DFT results

Compound  Space group  Case  Theory  Result
Al<sub>6</sub>As<sub>4</sub>BiSb  C222  -  LAK  electron band mass 0.34 mₑ
B2 AlNi  -  Ge at the Al position, 1 in every 16 substituted  DFT (r2SCAN)  near-Fermi-level density of states (DOS, window half-width ≈ 0.4 eV) 0.420 states/eV per atom
Sc<sub>2</sub>CSe  R3m  (11-20) face, slab thickness = 5.7 Å  DFT (r2SCAN)  calculated minimum vertical band gap 1.014 eV
GeSi<sub>5</sub>N<sub>8</sub>  I-4  B at the Si position (site 2 of 2), 1 in every 10 substituted  PBE+D3(BJ)  net μ<sub>spin</sub> per cell 0.993 μB; maximum local spin moment 0.037 μB